Computed values

When monoclinic W3CrO12 (Cm) is calculated with DFT (PBEsol), the CBM effective mass is 0.60 m₀. We ran HSE06+D3 on rhombohedral CB4Cl6O (R3m) (+4.5% shear strain between [11-20] and [0001]) (remark: doubtful: two programs disagree under rVV10) and found that its CBM effective mass is 2.66 m₀. We ran TASK on RbMnBiCl6 (P312) (remark: doubtful) and found that its CBM effective mass is 2.19 m₀. When cubic RbCaH3 (Pm-3m) (+0.8% biaxial strain in the (001) plane) is calculated with HSE03, the CBM effective mass is 0.49 m₀. We ran AM05 on orthorhombic NaSr2Pb2B3N6 (Fmmm) and found that its CBM effective mass is 0.50 m₀. When zincblende ZnTe is calculated with DFT (PBEsol), the CBM effective mass is 0.08 m₀. Experimentally, it has an electron mass of 0.124 m_e (conduction band edge). We ran AM05 on tetragonal LiLuO2 (I41/amd) (-0.75% biaxial strain in the (110) plane) and found that its CBM effective mass is 0.42 m₀. When monoclinic C5H5I3GaN (P21/c) is calculated with BEEF-vdW (remark: doubtful), the CBM effective mass is 6.87 m₀. When triclinic Ga2TeSe2 (P1) is calculated with GLLB-SC, the CBM effective mass is 0.18 m₀. We ran rVV10 on monoclinic C18Cl12 (C2/c) and found that its CBM effective mass is 2.25 m₀. When monoclinic In3Al3S2Te4 (Cm) (on the lattice of In3Ga3S2Te4) is calculated with r2SCAN+D3(BJ) (remark: doubtful), the CBM effective mass is 0.43 m₀. When monoclinic NbOBrI2 (C2/m) (+0.5% biaxial strain in the (010) plane) is calculated with r2SCAN+D3(BJ), the CBM effective mass is 2.14 m₀. We ran r2SCAN meta-GGA on orthorhombic ScPO4 (Cmcm) and found that its CBM effective mass is 1.34 m₀. When monoclinic C2H6N4Se2 (P21/c) (+1% biaxial strain in the (001) plane) is calculated with r2SCAN meta-GGA, the CBM effective mass is 3.18 m₀. We ran r2SCAN+D3(BJ) on triclinic C3H5NTe2 (P-1) (at 1 GPa) and found that its CBM effective mass is 1.05 m₀. When NaLi2Rh3S6 (R-3) (-0.8% uniaxial strain along [0001]) is calculated with DFT (PBEsol), the CBM effective mass is 0.38 m₀. When ZnAl4Sb4S (R3m) is calculated with DFT (PBEsol), the CBM effective mass is 0.13 m₀. We ran r2SCAN meta-GGA on BiNbO4 (Cmc21) and found that its CBM effective mass is 0.90 m₀. When monoclinic Cd3Mg3Se2Te4 (Cm) is calculated with DFT (PBEsol), the CBM effective mass is 0.12 m₀. We ran DFT (PBEsol) on triclinic LuSeO3F (P-1) (-1% biaxial strain in the (001) plane) and found that its CBM effective mass is 1.88 m₀. We ran r2SCAN meta-GGA on NaZnP (P-6m2) (remark: doubtful) and found that its CBM effective mass is 0.41 m₀. When triclinic Li4H16Sb3PC4O12 (P1) is calculated with rVV10 (remark: doubtful: the cell isn't fully relaxed), the CBM effective mass is 0.64 m₀. We ran r2SCAN meta-GGA on rhombohedral Mg3Ga2O6 (R3m) (on the lattice of Mg3In2O6) and found that its CBM effective mass is 0.28 m₀. We ran optB88-vdW on triclinic C7H5Br2NO2 (P-1) (-3% uniaxial strain along [001]) (remark: doubtful) and found that its CBM effective mass is 6.47 m₀.